First-principles data

According to r²SCAN, with a core hole, monoclinic Cs2Sc3O2N2 [P2_1/m, No. 11] (element: Cs) has an average Cs 3d5/2 core-electron binding energy (CEBE) in the core-hole approach of 726.10 eV.